First-principles data

Within SCAN, PdPtGe<sub>2</sub>Si<sub>2</sub> (R-3m, #166) (remark: doubtful: it includes the strain energy of another functional's geometry) is found to have a ΔE<sub>f</sub> of -0.3 eV atom⁻¹.
MoW<sub>4</sub>TaC<sub>6</sub> (P3m1, #156) was studied in DFT-PBEsol, where its ΔE<sub>f</sub> equals 0.4 eV atom⁻¹.
V<sub>2</sub>Ba<sub>3</sub>O<sub>7</sub> (I4/mmm, #139) (ferromagnetically ordered) was studied in DFT (LDA) (remark: doubtful: it includes the strain energy of another functional's geometry), where its ΔE<sub>f</sub> equals -3.2 eV atom⁻¹.
Within DFT-r2SCAN, Ga<sub>2</sub>NbV<sub>2</sub> (P4/mbm, #127) is found to have a ΔE<sub>f</sub> of -0.2 eV atom⁻¹.
Within DFT (LDA), SnCaCl<sub>4</sub> (C2/m, #12) (remark: doubtful: it includes the strain energy of another functional's geometry) is found to have a ΔE<sub>f</sub> of -1.9 eV atom⁻¹.
Within TM, MoWIr4In2 (P4/mmm) (remark: doubtful: it includes the strain energy of another functional's geometry) is found to have a ΔE<sub>f</sub> of -0.2 eV atom⁻¹.
GaW<sub>2</sub>C (R-3m, #166) was studied in DFT-HSE06, where its ΔE<sub>f</sub> equals 0.2 eV atom⁻¹.
BiTiSr<sub>2</sub>Se<sub>6</sub> (R-3, #148) was studied in DFT-r2SCAN, where its ΔE<sub>f</sub> equals -1.3 eV atom⁻¹.